Calculations on strontium gallium aluminum phosphide (Sr$_3$GaAlP$_4$) (C2) with DFT-HSE06 yield a computed minimum direct band gap of 1.92 eV and a computed SOC-corrected band gap of 1.92 eV.
With DFT-r2SCAN, we obtain for PmAu5 (F-43m) an E$_{form}$ of the lowest-energy stoichiometric antisite pair of 0.94 eV.
Calculations on a (201) slab of copper tin tungsten sulfide (Cu$_6$SnWS$_8$) (P$\bar{4}$m2) with DFT-r2SCAN yield a specific surface energy of 0.44 J/m^2.
Calculations on a (106) slab of Cu$_5$Au$_7$ intermetallic (P4/mmm) with DFT-r2SCAN yield a work function φ of 4.99 eV.